Computed values

We ran r²SCAN+rVV10 on a Pb dopant on a Nb site (Pb$_{\mathrm{Nb}}$) (site 1 of 3) in Zr$_3$Nb$_3$C$_2$N$_4$ (P4mm) (sublattice concentration 1/12) and found that its electronic DOS in a window of about ±0.4 eV centered on the Fermi energy is 0.327 states/eV per atom.
We ran HSE on Ge substituting for Fe in cubic BaFeO3 (Pm-3m) (1 in 7) and found that its electronic DOS in a window of about ±0.4 eV centered on the Fermi energy is 0.015 states/eV per atom and its total spin magnetic moment of the cell is 24 Bohr magnetons.
When a neutral Ge vacancy (V$_{\mathrm{Ge}}$) (site 1 of 2) in La$_8$Ge$_5$As (I-4) (supercell size: 28 atoms) is calculated with r²SCAN, the electronic DOS in a window of about ±0.4 eV centered on the Fermi energy is 0.791 states/eV per atom.
When a neutral Ti vacancy in Zr3TiN4 (P-1) (32-atom cell) is calculated with HSE, the electronic DOS in a window of about ±0.4 eV centered on the Fermi energy is 0.256 states/eV per atom.
We ran r²SCAN+SOC on a Pt dopant on a Pd site (Pt$_{\mathrm{Pd}}$) in palladium copper nitride (PdCu$_3$N) (Pm-3m) (sublattice concentration 1/8) and found that its electronic DOS in a window of about ±0.4 eV centered on the Fermi energy is 0.129 states/eV per atom.
We ran GGA-PBEsol on a neutral Ti vacancy (V$_{\mathrm{Ti}}$) in Ti-Rh-Co-Zn compound TiRhCoZn (F-43m) (supercell size: 32 atoms) and found that its electronic DOS in a window of about ±0.4 eV centered on the Fermi energy is 0.558 states/eV per atom.
When a Hf dopant on a Sc site (Hf$_{\mathrm{Sc}}$) in Sc-Ir-Al compound Sc$_2$IrAl (Fm-3m) (sublattice concentration 1/16) is calculated with TPSS, the electronic DOS in a window of about ±0.4 eV centered on the Fermi energy is 0.444 states/eV per atom.
We ran PBEsol+SOC on the La-In compound La$_3$In$_2$ (Immm) and found that its electronic DOS in a window of about ±0.4 eV centered on the Fermi energy is 0.979 states/eV per atom.
We ran HISS on a Sc dopant on a Ta site (Sc$_{\mathrm{Ta}}$) in hafnium tantalum vanadium silicide (HfTaVSi$_6$) (P2) (sublattice concentration 1/4) and found that its electronic DOS in a window of about ±0.4 eV centered on the Fermi energy is 0.224 states/eV per atom.
We ran HSE on a neutral Al-on-La antisite defect (Al$_{\mathrm{La}}$) (next to 2 Al, 6 Ga and 4 La) in La-Ga-Al compound La$_3$Ga$_3$Al (P-1) (supercell size: 28 atoms) and found that its electronic DOS in a window of about ±0.4 eV centered on the Fermi energy is 0.445 states/eV per atom.
When a Cu dopant on a Ni site (Cu$_{\mathrm{Ni}}$) (13-fold site) in Ni$_6$Ge$_2$Si (P-62m) (sublattice concentration 1/18) is calculated with HSE (remark: doubtful: it relaxed to a cell whose proportions differ from the given one's by over 8%), the electronic DOS in a window of about ±0.4 eV centered on the Fermi energy is 0.166 states/eV per atom.
When tantalum rhenium silicide (Ta$_9$Re$_2$Si$_{16}$) (P1) (widely separated impurity pair) is calculated with r²SCAN, the electronic DOS in a window of about ±0.4 eV centered on the Fermi energy is 0.362 states/eV per atom and the energy of the pair relative to the two isolated defects is -0.300 eV.
When a neutral Sc-on-In antisite in ScIr2In (Fm-3m) (32-atom cell) is calculated with DFT-LDA (remark: doubtful: the average over energy may be far from the value at the Fermi level itself, and can even change the other way), the electronic DOS in a window of about ±0.4 eV centered on the Fermi energy is 0.320 states/eV per atom.
We ran BEEF-vdW on the Sc-Ir-Sn compound Sc$_5$Ir$_6$Sn (C2/m) and found that its electronic DOS in a window of about ±0.4 eV centered on the Fermi energy is 0.357 states/eV per atom.
When the Mo-Cr compound Mo$_5$Cr$_4$ (I4/mmm) is calculated with r²SCAN+rVV10, the electronic DOS in a window of about ±0.4 eV centered on the Fermi energy is 0.685 states/eV per atom.
When C substituting for O in RuO2 (Pa-3) (1 in 16) is calculated with r²SCAN, the electronic DOS in a window of about ±0.4 eV centered on the Fermi energy is 0.521 states/eV per atom.